low cristobalite (SiO2) by non-SCC DFTB (tight binding) -> total-energy difference E − E_I-4m2 -8.06 meV/atom